{"compound": "trigonal LaO₆PbSb", "space_group": "P312", "system": "at 5 GPa", "method": "GGA-PBEsol", "volume per atom [Å3/atom]": 14.3}
{"compound": "monoclinic ordered Cs₁.₅K₀.₅AuAs₀.₅P₀.₅", "space_group": "Pm", "system": "-2% biaxial strain in the (001) plane", "method": "GGA-PBEsol", "remark": "doubtful", "static dielectric constant ε_0": 13.7}